Calculated properties

PBEsol run on CsFe2Se3 (Cmcm), (110) surface, 14.8 Å film finished: calculated band gap = 0.00 eV
HISS+SOC run on RbSiH3 (P21/m), (010) surface, 13.4 Å film finished: calculated band gap = 3.35 eV